amorphous In2O3, In atom (bonded to 6 O; to 5 O without the defect; 2.89 Å from the defect) at interstitial H (charge +1; as a hydroxyl; nearest metals In at 2.4 Å, In at 2.4 Å, In at 2.8 Å, In at 2.9 Å and In at 3.3 Å) by r2SCAN meta-GGA (remark: such values missed their lab check, which had only other elements; a learned potential made the glass; the sign means little, as η is near 1) → ¹¹⁵In quadrupole coupling C_Q (eQV_zz/h) 177 MHz, electric field gradient asymmetry parameter 0.91
In-Zn-O in the amorphous phase (In:Zn at. ratio 1:1), In atom (bonded to 5 O; 2.51 Å from the defect) at interstitial H (charge -1; as H on metal; nearest metals In at 1.8 Å, Zn at 1.9 Å, In at 2.5 Å, In at 2.8 Å and Zn at 2.8 Å) by LAK on r2SCAN geometries (remark: such values missed their lab check, which had only other elements; a learned potential made the glass; usually not the lowest form at this charge) → ¹¹⁵In quadrupole coupling C_Q (eQV_zz/h) 117 MHz
amorphous InGaZnO4, In atom (bonded to 5 O; to 6 O without the defect; 2.50 Å from the defect) at an O vacancy holding two H (charge +2; as one H on metal and a hydroxyl; the missing O was bonded to 1 In, 1 Ga and 1 Zn; nearest metals Zn at 1.9 Å, Ga at 2.0 Å, In at 2.5 Å, Ga at 2.7 Å and Ga at 3.1 Å) by LAK on r2SCAN geometries (remark: such values missed their lab check, which had only other elements; a learned potential made the glass) → ¹¹⁵In quadrupole coupling C_Q (eQV_zz/h) 246 MHz
In-Zn-O in the amorphous phase (In:Zn at. ratio 5:1), In atom (neighbours O at 2.10, 2.10, 2.15 and 2.19 Å; H at 1.87 Å; nearest metal Zn at 2.92 Å; 1.87 Å from the defect) at interstitial H (charge -1; as H on metal; nearest metals In at 1.9 Å, In at 2.0 Å, In at 2.2 Å, In at 3.2 Å and Zn at 3.3 Å) by r2SCAN meta-GGA (remark: such values missed their lab check, which had only other elements; a learned potential made the glass; usually not the lowest form at this charge; the sign means little, as η is near 1) → ¹¹⁵In quadrupole coupling C_Q (eQV_zz/h) 170 MHz, electric field gradient asymmetry parameter 0.95
amorphous In-Ga oxide (In:Ga = 1:1), In atom (bonded to 5 O; 2.94 Å from the defect) at interstitial H (charge +1; as a hydroxyl; nearest metals In at 2.7 Å, In at 2.7 Å, In at 2.9 Å, Ga at 2.9 Å and In at 3.0 Å) by r2SCAN meta-GGA (remark: such values missed their lab check, which had only other elements; a learned potential made the glass; the sign means little, as η is near 1) → ¹¹⁵In quadrupole coupling C_Q (eQV_zz/h) 82 MHz, electric field gradient asymmetry parameter 0.90
amorphous phase of In-Ga-Zn-O with 1:3:2 cation stoichiometry, In atom (with a share of the trapped electrons; neighbours O at 2.27, 2.31, 2.38 and 2.49 Å; nearest metal Ga at 2.88 Å; 3.28 Å from the defect) at an O vacancy holding one H (charge -1; as H on metal; the missing O was bonded to 3 Ga and 1 Zn; nearest metals Ga at 2.0 Å, Ga at 2.2 Å, Ga at 2.4 Å, Zn at 2.4 Å and Ga at 3.0 Å) by r2SCAN meta-GGA (remark: such values missed their lab check, which had only other elements; a learned potential made the glass; it may ionize in a larger cell; metals trap two of the electrons, and in HSE06 such forms are almost never as stable as charge +1; includes a lasting rearrangement of the glass; the sign means little, as η is near 1) → ¹¹⁵In quadrupole coupling C_Q (eQV_zz/h) 158 MHz, electric field gradient asymmetry parameter 0.80
amorphous In-Ga-Zn oxide (In:Ga:Zn = 5:1:6), In atom (bonded to 5 O; 2.49 Å from the defect) at an O vacancy holding two H (charge +2; as one H on metal and a hydroxyl; the missing O was bonded to 3 In; nearest metals In at 2.0 Å, In at 2.3 Å, In at 2.6 Å, In at 2.9 Å and In at 3.3 Å) by r2SCAN meta-GGA (remark: such values missed their lab check, which had only other elements; a learned potential made the glass) → ¹¹⁵In quadrupole coupling C_Q (eQV_zz/h) 209 MHz, electric field gradient asymmetry parameter 0.82
amorphous phase of In-Ga-Zn-O with 10:1:1 cation stoichiometry, In atom (bonded to 6 O; 3.89 Å from the defect) at an O vacancy holding two H (charge 0; as two H on metals; the missing O was bonded to 3 In; nearest metals In at 1.7 Å, In at 2.3 Å, In at 2.3 Å, In at 3.1 Å and In at 3.6 Å) by HSE06 on r2SCAN geometries (remark: such values missed their lab check, which had only other elements; a learned potential made the glass) → ¹¹⁵In quadrupole coupling C_Q (eQV_zz/h) 212 MHz
In-Ga-O in the amorphous phase (In:Ga at. ratio 3:1), In atom (bonded to 5 O and 1 H; to 6 O without the defect; 2.25 Å from the defect) at an O vacancy holding two H (charge +2; as one H on metal and a hydroxyl; the missing O was bonded to 3 In; nearest metals In at 1.8 Å, In at 2.2 Å, In at 2.3 Å, In at 3.7 Å and In at 3.7 Å) by LAK on r2SCAN geometries (remark: such values missed their lab check, which had only other elements; a learned potential made the glass; the sign means little, as η is near 1) → ¹¹⁵In quadrupole coupling C_Q (eQV_zz/h) -139 MHz
amorphous phase of In-Ga-Zn-O with 2:1:1 cation stoichiometry, In atom (bonded to 6 O; 2.87 Å from the defect) at interstitial H (charge +1; as a hydroxyl; nearest metals In at 2.6 Å, Ga at 2.6 Å, In at 2.6 Å, Ga at 2.6 Å and In at 2.9 Å) by HSE06 on r2SCAN geometries (remark: such values missed their lab check, which had only other elements; a learned potential made the glass; includes a lasting rearrangement of the glass) → ¹¹⁵In quadrupole coupling C_Q (eQV_zz/h) -163 MHz
amorphous In-Ga-Zn oxide (In:Ga:Zn = 3:1:2), In atom (bonded to 6 O; 3.23 Å from the defect) at an O vacancy (charge +2; the missing O was bonded to 1 In and 2 Zn; nearest metals Zn at 2.2 Å, In at 2.6 Å, Zn at 2.9 Å, Zn at 3.2 Å and In at 3.2 Å) by LAK on r2SCAN geometries (remark: such values missed their lab check, which had only other elements; a learned potential made the glass) → ¹¹⁵In quadrupole coupling C_Q (eQV_zz/h) 225 MHz
amorphous In-Ga-Zn oxide (In:Ga:Zn = 2:3:1), In atom (bonded to 5 O; 2.83 Å from the defect) at an O vacancy holding two H (charge +2; as one H on metal and a hydroxyl; the missing O was bonded to 2 In, 1 Ga and 1 Zn; nearest metals Ga at 1.8 Å, In at 2.2 Å, Zn at 2.5 Å, In at 2.5 Å and In at 3.6 Å) by LAK on r2SCAN geometries (remark: such values missed their lab check, which had only other elements; a learned potential made the glass) → ¹¹⁵In quadrupole coupling C_Q (eQV_zz/h) 284 MHz
amorphous phase of In-Ga-Zn-O with 1:1:2 cation stoichiometry, In atom (bonded to 6 O at 2.10 to 2.28 Å) (the lower in coupling of 2 such), defect-free, quenched sample 6 by r2SCAN meta-GGA (remark: such values missed their lab check, which had only other elements; a learned potential made the glass) → ¹¹⁵In quadrupole coupling C_Q (eQV_zz/h) -118 MHz, electric field gradient asymmetry parameter 0.13
amorphous phase of In-Ga-Zn-O with 4:2:3 cation stoichiometry, In atom (bonded to 4 O at 2.03 to 2.11 Å), defect-free, quenched sample 1 by LAK on r2SCAN geometries (remark: such values missed their lab check, which had only other elements; a learned potential made the glass) → ¹¹⁵In quadrupole coupling C_Q (eQV_zz/h) 363 MHz
In-Ga-O in the amorphous phase (In:Ga at. ratio 1:5), In atom (with a share of the trapped electrons; neighbours O at 2.14, 2.26, 2.36 and 2.56 Å; nearest metal Ga at 2.58 Å; 4.13 Å from the defect) at interstitial H (charge -1; as a hydroxyl; nearest metals Ga at 2.6 Å, Ga at 2.6 Å, Ga at 2.7 Å, Ga at 2.8 Å and Ga at 2.8 Å) by r2SCAN meta-GGA (remark: such values missed their lab check, which had only other elements; a learned potential made the glass; metals trap two of the electrons, and in HSE06 such forms are almost never as stable as charge +1; includes a lasting rearrangement of the glass) → ¹¹⁵In quadrupole coupling C_Q (eQV_zz/h) -372 MHz, electric field gradient asymmetry parameter 0.34
amorphous In-Ga-Zn oxide (In:Ga:Zn = 2:2:1), In atom (bonded to 6 O at 2.14 to 2.32 Å), defect-free, quenched sample 1 by r2SCAN with semicore states (remark: such values missed their lab check, which had only other elements; a learned potential made the glass) → ¹¹⁵In quadrupole coupling C_Q (eQV_zz/h) 129 MHz
amorphous In-Ga-Zn oxide (In:Ga:Zn = 5:1:3), In atom (bonded to 6 O at 2.11 to 2.35 Å) (the 3rd highest in coupling of 3 such), defect-free, quenched sample 1 by LAK on r2SCAN geometries (remark: such values missed their lab check, which had only other elements; a learned potential made the glass; the sign means little, as η is near 1) → ¹¹⁵In quadrupole coupling C_Q (eQV_zz/h) -188 MHz
amorphous In-Zn oxide (In:Zn = 1:5), In atom (bonded to 5 O; 2.80 Å from the defect) at interstitial H (charge -1; as a hydroxyl; nearest metals Zn at 2.3 Å, Zn at 2.4 Å, Zn at 2.4 Å, Zn at 2.5 Å and In at 2.8 Å) by r2SCAN meta-GGA (remark: such values missed their lab check, which had only other elements; a learned potential made the glass; it may ionize in a larger cell; metals trap two of the electrons, and in HSE06 such forms are almost never as stable as charge +1) → ¹¹⁵In quadrupole coupling C_Q (eQV_zz/h) 108 MHz, electric field gradient asymmetry parameter 0.28
amorphous phase of In-Ga-Zn-O with 4:1:1 cation stoichiometry, In atom (bonded to 5 O; 3.93 Å from the defect) at an O vacancy holding one H (charge +1; as H on metal; the missing O was bonded to 4 In; nearest metals In at 2.0 Å, In at 2.1 Å, In at 2.2 Å, In at 2.8 Å and In at 3.7 Å) by r2SCAN meta-GGA (remark: such values missed their lab check, which had only other elements; a learned potential made the glass) → ¹¹⁵In quadrupole coupling C_Q (eQV_zz/h) 163 MHz, electric field gradient asymmetry parameter 0.46
In-Ga-O in the amorphous phase (In:Ga at. ratio 1:2), In atom (with a share of the trapped electrons; neighbours O at 2.12, 2.17, 2.26 and 2.37 Å; nearest metal In at 2.77 Å; 2.68 Å from the defect) at interstitial H (charge -1; as a hydroxyl; nearest metals Ga at 2.3 Å, Ga at 2.5 Å, In at 2.7 Å, Ga at 2.9 Å and In at 3.1 Å) by LAK on r2SCAN geometries (remark: such values missed their lab check, which had only other elements; a learned potential made the glass; metals trap two of the electrons, and in HSE06 such forms are almost never as stable as charge +1) → ¹¹⁵In quadrupole coupling C_Q (eQV_zz/h) 267 MHz, electric field gradient asymmetry parameter 0.57
amorphous phase of In-Ga-Zn-O with 3:1:1 cation stoichiometry, In atom (bonded to 5 O; 3.67 Å from the defect) at an O vacancy holding two H (charge 0; as two H on metals; the missing O was bonded to 3 In and 1 Ga; nearest metals Ga at 1.8 Å, In at 2.3 Å, In at 2.7 Å, In at 2.7 Å and In at 3.4 Å) by LAK on r2SCAN geometries (remark: such values missed their lab check, which had only other elements; a learned potential made the glass) → ¹¹⁵In quadrupole coupling C_Q (eQV_zz/h) -299 MHz